{"formula": "2H-WSe₂", "case": "under uniaxial strain of +3% in the [112̄0] direction", "xc": "rev-vdW-DF2", "strain energy [meV/atom]": 9.487, "tension-positive uniaxial stress [GPa]": 4.798}
{"formula": "ordered K₀.₅Na₀.₅BaBr₃", "sg": "R3", "case": "(0001)-plane biaxial strain: +1.5%, cell clamped out of plane", "xc": "DFT (r2SCAN)", "strain energy [meV/atom]": 2.018, "average of the two in-plane principal stresses (tension taken as positive) [GPa]": 0.528}
{"formula": "Mg₂SrH₆", "sg": "P3̄1m", "case": "(112̄0)-plane biaxial strain: -2.25%, cell clamped out of plane", "xc": "DFT (r2SCAN)", "strain energy [meV/atom]": 3.903, "average of the two in-plane principal stresses (tension taken as positive) [GPa]": -2.232}
{"formula": "ZnMg₂O₃", "sg": "I4/mmm", "case": "under uniaxial strain of -0.8% in the [001] direction", "xc": "rigid-ion Morse (force field)", "strain energy [meV/atom]": 0.472, "tension-positive uniaxial stress [GPa]": -2.054}
{"formula": "TlPbCsCl₆", "sg": "P312", "case": "biaxial ε∥ = +2%, (112̄0) plane", "xc": "DFT (LDA)", "remark": "doubtful: it relaxed to a cell whose proportions differ from the given one's by over 8%", "strain energy [meV/atom]": 0.251, "average of the two in-plane principal stresses (tension taken as positive) [GPa]": 0.058}
{"formula": "ordered HgGe₀.₅Si₀.₅As₂", "sg": "I4̄", "case": "+2% [001] uniaxial strain, lateral dimensions fixed", "xc": "PBEsol+D3", "strain energy [meV/atom]": 2.485, "tension-positive uniaxial stress [GPa]": 1.743}
{"formula": "BeTe", "sg": "P4₂/mnm", "case": "under uniaxial strain of -2% in the [110] direction", "xc": "GFN1-xTB (tight binding)", "strain energy [meV/atom]": 3.135, "tension-positive uniaxial stress [GPa]": -2.195}
{"formula": "MgCN2", "sg": "P63/mmc", "case": "-3.6% uniaxial strain along [1-100], other dimensions held", "xc": "DFT (PBEsol)", "strain energy [meV/atom]": 7.284, "tension-positive uniaxial stress [GPa]": -5.837}
{"formula": "ordered Cs₀.₂K₀.₄Rb₀.₄F", "sg": "C2/m", "case": "under uniaxial strain of -3% in the [001] direction", "xc": "PET-OMat-S (machine-learned potential)", "strain energy [meV/atom]": 1.910, "tension-positive uniaxial stress [GPa]": -0.837}
{"formula": "InCa₂SbO₆", "sg": "C2/m", "case": "(100)-plane biaxial strain: +1.6%, cell clamped out of plane", "xc": "optPBE-vdW", "strain energy [meV/atom]": 6.466, "average of the two in-plane principal stresses (tension taken as positive) [GPa]": 5.058}
{"formula": "Si₇C", "sg": "P4̄m2", "case": "biaxial ε∥ = -0.8%, (110) plane", "xc": "Tersoff (force field)", "strain energy [meV/atom]": 1.245, "average of the two in-plane principal stresses (tension taken as positive) [GPa]": -1.461}
{"formula": "Al₂GaP₂As", "sg": "P3m1", "case": "biaxial ε∥ = +2.25%, (0001) plane", "xc": "DFT (PBEsol)", "strain energy [meV/atom]": 11.16, "average of the two in-plane principal stresses (tension taken as positive) [GPa]": 3.725}
{"formula": "LiMoOsAl", "sg": "F-43m", "case": "-2.4% biaxial strain in the (001) plane", "xc": "PET-OMat-S (machine-learned potential)", "strain energy [meV/atom]": 12.60, "average of the two in-plane principal stresses (tension taken as positive) [GPa]": -5.994}
{"formula": "ordered Ga₀.₅Al₀.₅N", "sg": "R3̄m", "case": "+2.25% [0001] uniaxial strain, lateral dimensions fixed", "xc": "DFT (PBEsol)", "strain energy [meV/atom]": 7.647, "tension-positive uniaxial stress [GPa]": 12.81}
{"formula": "scheelite-type MoCaO₄", "sg": "I4₁/a", "case": "biaxial ε∥ = +1%, (001) plane", "xc": "DFT (r2SCAN)", "strain energy [meV/atom]": 1.388, "average of the two in-plane principal stresses (tension taken as positive) [GPa]": 1.671}
{"formula": "Ag2GeS2Te", "sg": "Cmc21", "case": "+1.5% shear strain between [010] and [001]", "xc": "DFT (r2SCAN)", "strain energy [meV/atom]": 0.242, "shear stress component [GPa]": 0.206}